When trigonal Cd3TeSe2 [P3m1] is calculated with hybrid DFT (HSE06), the calculated electronic band gap is 0.85 eV.
When triclinic Mn4Fe3Ga2 [P-1] is calculated with DFT (r2SCAN), the shear modulus is 44 GPa and the Young modulus is 116 GPa.
We ran DFT (r2SCAN) on the (103) tetragonal Mg3ZnTe4 surface [I-42m] and found that its surface energy γ is 0.46 J/m².
We ran r²SCAN+rVV10 on tetragonal Mg2TeSe [I-42d] and found that its calculated electronic band gap is 3.00 eV.
When trigonal NaSr2(SO4)(SeO4)(OH) [P3_121] is calculated with DFT (r2SCAN), the shear modulus is 27 GPa and the Young modulus is 69 GPa.
When Ni3In2Sb [P3m1] is calculated with DFT (r2SCAN), the shear modulus is 53 GPa and the Young modulus is 138 GPa.
We ran DFT (r2SCAN) on rhombohedral AgHgF3 [R3c] and found that its B_0 is 60 GPa.
We ran DFT-PBEsol on hexagonal PdAl3 [P6_3/mmc] and found that its crystallographic density D_x is 4.87 g cm⁻³, its energy above the convex hull of competing phases is 168 meV per atom and its total density of states (TDOS) at E_F is 0.66 per eV per atom. As measured, PdAl3 (phase not stated) has a density of 4.583 g/cm³ (X-ray).